## TiP2O7 (Pba2)
r2SCAN+rVV10 results
ΔH_f: -2.61 eV/atom

## (10-10)-oriented manganese mononitride surface (P6₃mc, no. 186)
DFT-r2SCAN results
surface energy γ: 1.11 J m-2